DFT results

Q: What does vdW-DF2 give for thiophene adsorbed on bare Rh(111) (coverage 1.01 per nm², intact) (remark: at best metastable, as a reacted form is lower in r2SCAN+rVV10)?
A: The minimum S-Rh distance between adsorbate S and surface Rh is 2.37 Å.